Calculated properties

Formula & Functional & Minimum bond length from adsorbed-species phosphorus to surface molybdenum [Å] & Minimum bond length from adsorbed-species hydrogen to surface molybdenum [Å] & P–H bond length in the adsorbate [Å] \\
\hline
PH2/Mo(110) & rev-vdW-DF2 & 2.45 & 1.93 & 1.58 \\